Computed values

RPA@r2SCAN predicts that Rh₃Al₄ (#166) has a formation energy of -0.91 eV per atom.